1. Cs2KVBr6 (space group Fm-3m): r²SCAN+U+rVV10 energy above the convex hull 20 meV per atom, mass density 3.96 g/cm3
2. RbSrAs (space group P4/nmm): r²SCAN+rVV10 energy above the convex hull 26 meV per atom, crystal binding energy relative to isolated atoms 2.92 eV atom⁻¹, mass density 3.54 g/cm3